When a Ga atom (neighbours O at 1.84, 1.86 and 1.89 Å; H at 1.56 Å; nearest metal Ga at 2.78 Å; 1.56 Å from the defect) at an O vacancy holding one H (charge -1; as H on metal; the missing O was bonded to 3 Ga; nearest metals Ga at 1.2 Å, Ga at 1.8 Å, Ga at 2.8 Å, Ga at 2.9 Å and Zn at 3.5 Å) in a-GaZnO (Ga:Zn = 2:1) is calculated with LAK on r²SCAN geometries (remark: such values missed their lab check; a learned potential made the glass; metals trap two of the electrons), the ⁷¹Ga quadrupole coupling C_Q (eQV_zz/h) is 24.9 MHz and the asymmetry ηQ of the quadrupole coupling tensor is 0.62.
We ran LAK on r²SCAN geometries on a Ga atom (bonded to 5 O; 3.61 Å from the defect) at an O vacancy (charge 0; the missing O was bonded to 3 Ga; nearest metals Ga at 1.5 Å, Ga at 1.6 Å, Ga at 2.6 Å, In at 3.1 Å and Ga at 3.4 Å) in amorphous In-Ga oxide (In:Ga = 1:2) (remark: such values missed their lab check; a learned potential made the glass) and found that its ⁷¹Ga quadrupole coupling C_Q (eQV_zz/h) is -17.0 MHz.
When a Ga atom (bonded to 4 O; 3.32 Å from the defect) at interstitial H (charge -1; as H on metal; nearest metals In at 1.9 Å, In at 1.9 Å, Zn at 2.3 Å, In at 2.7 Å and Ga at 3.3 Å) in amorphous mixed oxide of indium, gallium and zinc in the atomic proportions 3:2:1 is calculated with LAK on r²SCAN geometries (remark: such values missed their lab check; a learned potential made the glass; usually not the lowest form at this charge; the sign means little, as η is near 1), the ⁷¹Ga quadrupole coupling C_Q (eQV_zz/h) is 16.3 MHz.
When a Ga atom (bonded to 4 O; 2.97 Å from the defect) at interstitial H (charge -1; as a hydroxyl; nearest metals Ga at 2.5 Å, Zn at 2.7 Å, In at 2.7 Å, Ga at 3.0 Å and In at 3.0 Å) in amorphous mixed oxide of indium, gallium and zinc in the atomic proportions 1:4:1 is calculated with HSE06 on r²SCAN geometries (remark: such values missed their lab check; a learned potential made the glass; it may ionize in a larger cell; metals trap two of the electrons, and in HSE06 such forms are almost never as stable as charge +1; includes a lasting rearrangement of the glass), the ⁷¹Ga quadrupole coupling C_Q (eQV_zz/h) is 14.5 MHz.
When a Ga atom (bonded to 5 O; to 4 O without the defect; 3.70 Å from the defect) at an O vacancy (charge +2; the missing O was bonded to 2 Ga and 1 Zn; nearest metals Zn at 2.2 Å, Ga at 2.4 Å, Ga at 2.9 Å, Zn at 3.3 Å and Ga at 3.3 Å) in a-GaZnO (Ga:Zn = 5:1) is calculated with HSE06 on r²SCAN geometries (remark: such values missed their lab check; a learned potential made the glass; includes a lasting rearrangement of the glass), the ⁷¹Ga quadrupole coupling C_Q (eQV_zz/h) is 11.9 MHz.
When a Ga atom (bonded to 5 O at 1.84 to 2.14 Å) in amorphous In-Ga-Zn oxide (In:Ga:Zn = 1:2:1) (defect-free, quenched sample 7) is calculated with r²SCAN (remark: such values missed their lab check; a learned potential made the glass), the ⁷¹Ga quadrupole coupling C_Q (eQV_zz/h) is 14.8 MHz and the asymmetry ηQ of the quadrupole coupling tensor is 0.32.
We ran HSE06 on r²SCAN geometries on a Ga atom (bonded to 4 O; to 5 O without the defect; 2.30 Å from the defect) at an O vacancy (charge 0; the missing O was bonded to 2 Ga and 2 Zn; nearest metals Zn at 1.5 Å, Ga at 1.5 Å, Zn at 2.3 Å, Ga at 2.3 Å and Ga at 3.5 Å) in amorphous In-Ga-Zn oxide (In:Ga:Zn = 1:3:2) (remark: such values missed their lab check; a learned potential made the glass) and found that its ⁷¹Ga quadrupole coupling C_Q (eQV_zz/h) is 21.9 MHz.
When a Ga atom (bonded to 4 O at 1.83 to 1.89 Å) in amorphous mixed oxide of indium, gallium and zinc in the atomic proportions 1:3:6 (pristine, quenched model 7) is calculated with HSE06 on r²SCAN geometries (remark: such values missed their lab check; a learned potential made the glass), the ⁷¹Ga quadrupole coupling C_Q (eQV_zz/h) is 8.7 MHz.
When a Ga atom (bonded to 4 O; 3.96 Å from the defect) at interstitial H (charge -1; as a hydroxyl; nearest metals Ga at 2.5 Å, In at 2.7 Å, In at 2.8 Å, In at 3.0 Å and Ga at 3.0 Å) in amorphous mixed oxide of indium, gallium and zinc in the atomic proportions 2:3:1 is calculated with LAK on r²SCAN geometries (remark: such values missed their lab check; a learned potential made the glass; it may ionize in a larger cell; metals trap two of the electrons, and in HSE06 such forms are almost never as stable as charge +1), the ⁷¹Ga quadrupole coupling C_Q (eQV_zz/h) is 17.5 MHz.
When a Ga atom (bonded to 4 O; to 5 O without the defect; 2.22 Å from the defect) at an O vacancy holding one H (charge +1; as H on metal; the missing O was bonded to 3 Ga; nearest metals Ga at 1.9 Å, Ga at 2.2 Å, Ga at 2.5 Å, Ga at 3.4 Å and Ga at 3.4 Å) in a-InGaO (In:Ga = 1:5) is calculated with LAK on r²SCAN geometries (remark: such values missed their lab check; a learned potential made the glass; includes a lasting rearrangement of the glass), the ⁷¹Ga quadrupole coupling C_Q (eQV_zz/h) is -23.1 MHz.
When a Ga atom (bonded to 4 O; 3.70 Å from the defect) at interstitial H (charge -1; as H on metal; nearest metals In at 1.9 Å, In at 2.3 Å, Ga at 3.0 Å, Ga at 3.1 Å and In at 3.2 Å) in amorphous In-Ga oxide (In:Ga = 2:1) is calculated with r²SCAN (remark: such values missed their lab check; a learned potential made the glass; usually not the lowest form at this charge; the sign means little, as η is near 1), the ⁷¹Ga quadrupole coupling C_Q (eQV_zz/h) is -13.9 MHz and the asymmetry ηQ of the quadrupole coupling tensor is 0.95.
We ran HSE06 on r²SCAN geometries on a Ga atom (with a share of the trapped electrons; neighbours O at 1.93, 1.94 and 2.18 Å; nearest metal Ga at 2.45 Å; 2.33 Å from the defect) at an O vacancy (charge 0; the missing O was bonded to 3 Ga; nearest metals Ga at 2.1 Å, Ga at 2.1 Å, Ga at 2.3 Å, Ga at 3.0 Å and Ga at 3.2 Å) in Ga2O3 with an amorphous structure (remark: such values missed their lab check; a learned potential made the glass) and found that its ⁷¹Ga quadrupole coupling C_Q (eQV_zz/h) is 36.4 MHz and its asymmetry ηQ of the quadrupole coupling tensor is 0.75.
We ran r²SCAN on a Ga atom (bonded to 4 O and 1 H; to 5 O without the defect; 2.02 Å from the defect) at an O vacancy holding one H (charge +1; as H on metal; the missing O was bonded to 1 Ga and 3 Zn; nearest metals Zn at 1.9 Å, Zn at 1.9 Å, Ga at 2.0 Å, Zn at 2.4 Å and Zn at 3.7 Å) in amorphous Ga-Zn oxide (Ga:Zn = 1:1) (remark: such values missed their lab check; a learned potential made the glass) and found that its ⁷¹Ga quadrupole coupling C_Q (eQV_zz/h) is 28.6 MHz and its asymmetry ηQ of the quadrupole coupling tensor is 0.22.
When a Ga atom (bonded to 4 O; 2.93 Å from the defect) at an O vacancy (charge +2; the missing O was bonded to 2 Ga and 1 Zn; nearest metals Zn at 2.8 Å, Ga at 2.9 Å, Ga at 3.0 Å, Zn at 3.0 Å and Ga at 3.3 Å) in a-GaZnO (Ga:Zn = 1:2) is calculated with r²SCAN (remark: such values missed their lab check; a learned potential made the glass; includes a lasting rearrangement of the glass), the ⁷¹Ga quadrupole coupling C_Q (eQV_zz/h) is 25.0 MHz and the asymmetry ηQ of the quadrupole coupling tensor is 0.50.
When a Ga atom (bonded to 4 O; 3.37 Å from the defect) at an O vacancy holding one H (charge +1; as H on metal; the missing O was bonded to 3 In and 1 Zn; nearest metals Zn at 1.9 Å, In at 2.1 Å, In at 2.2 Å, In at 2.8 Å and Zn at 3.0 Å) in amorphous mixed oxide of indium, gallium and zinc in the atomic proportions 5:1:3 is calculated with LAK on r²SCAN geometries (remark: such values missed their lab check; a learned potential made the glass), the ⁷¹Ga quadrupole coupling C_Q (eQV_zz/h) is -19.3 MHz.
When a Ga atom (bonded to 6 O; to 5 O without the defect; 3.95 Å from the defect) at interstitial H (charge -1; as H on metal; nearest metals In at 1.8 Å, In at 2.2 Å, In at 2.5 Å, Ga at 3.0 Å and Ga at 3.2 Å) in a-InGaO (In:Ga = 1:1) is calculated with HSE06 on r²SCAN geometries (remark: such values missed their lab check; a learned potential made the glass; usually not the lowest form at this charge), the ⁷¹Ga quadrupole coupling C_Q (eQV_zz/h) is -24.5 MHz.